Within r²SCAN, the neutral As(Pt) defect in MgPtAs in F-43m (48-atom cell, from the pure elements) (remark: doubtful) is found to have a formation enthalpy of 1.06 eV.

A neutral Nb-on-W antisite in NbWMo6 in P4/mmm (32-atom cell, from the pure elements) was studied in LDA (remark: doubtful: it includes the strain energy of another functional's geometry), where its formation enthalpy equals -0.44 eV.

The neutral V(Sn) defect (site 1 of 4) in ordered Sn0.5Ge0.0625Si0.4375 in P-4 (32-atom cell, from the pure elements) was studied in r²SCAN, where its formation enthalpy equals 3.36 eV.

A neutral Nb vacancy (next to 3 C and 3 N) in TaNb3C2N2 in P-6m2 (32-atom cell, from the pure elements) was studied in HSE06 (remark: doubtful: it includes the strain energy of another functional's geometry), where its formation enthalpy equals 3.92 eV.